With PBEsol on HSE06 geometries, we obtain for O on N's site next to interstitial H in h-BN [P63/mmc] (at the measured lattice, charge +1, spin 1/2, about Cs symmetry, nucleus: B with 3 N at 1.44 to 1.46 Å, 2.35 Å from the atom with the most spin, mean of 2 alike) an isotropic ¹¹B hyperfine coupling a of -2.77 MHz, an axial ¹¹B hyperfine coupling b (A∥ = a + 2b) of 1.10 MHz, a quadrupole coupling eQVzz/h of ¹¹B of 3.44 MHz and a net spin on the atom (in its Voronoi cell) of 0.006 electrons.